{"compound": "Pt4Ag", "space_group": "I4/m", "system": "(231) surface", "method": "r2SCAN meta-GGA", "work function [eV]": 5.2}